WNi2 in Cmcm, -2% biaxial strain in the (001) plane
functional: PBEsol
density of states within about 0.2 eV of the Fermi level: 0.742 states/eV per atom
energy relative to the unstrained cell: 18.08 meV/atom
mean in-plane stress, positive in tension: -12.31 GPa

Mn-Au-Sn compound MnAu₂Sn in Fm3̄m, +1.5% [111] uniaxial strain, lateral dimensions fixed
functional: MS1
density of states within about 0.2 eV of the Fermi level: 0.257 states/eV per atom
mean Fermi velocity: 9.551 10⁵ m/s
spin polarisation near the Fermi level: -34.73 %
largest spin moment on one atom: 4.181 μB